Calculations on the He_i defect in YNbSi in No. 129 with r²SCAN yield a He binding energy (one added atom) of -1.31 eV, a ΔV_rel(He_i) of 4.1 Å3 and a change in the cell's net magnetic moment due to a single helium interstitial of -1.06 Bohr magnetons.

Calculations on the He_i defect in α-Ti3AlC2 with PBEsol yield a He binding energy (one added atom) of -2.68 eV, a ΔV_rel(He_i) of 4.1 Å3 and a change in the cell's net magnetic moment due to a single helium interstitial of 0.00 Bohr magnetons.

Calculations on the He_i defect in Ti5Nb5Ge6 in No. 174 with PBEsol yield a He binding energy (one added atom) of -1.60 eV, a ΔV_rel(He_i) of 3.6 Å3 and a change in the cell's net magnetic moment due to a single helium interstitial of 0.00 Bohr magnetons.

With r²SCAN, we obtain for interstitial He in Zr3Cu4Si2 in P-62m a He binding energy (one added atom) of -3.34 eV, a ΔV_rel(He_i) of 6.6 Å3 and a change in the cell's net magnetic moment due to a single helium interstitial of 0.00 Bohr magnetons.

Calculations on interstitial He in Zr2AlGe in Amm2 with LDA yield a He binding energy (one added atom) of -2.20 eV, a ΔV_rel(He_i) of 3.6 Å3 and a change in the cell's net magnetic moment due to a single helium interstitial of 0.00 Bohr magnetons.

Calculations on the He_i defect in Zr5Al2Si in No. 63 with r²SCAN yield a He binding energy (one added atom) of -1.83 eV, a ΔV_rel(He_i) of 5.2 Å3 and a change in the cell's net magnetic moment due to a single helium interstitial of 0.00 Bohr magnetons.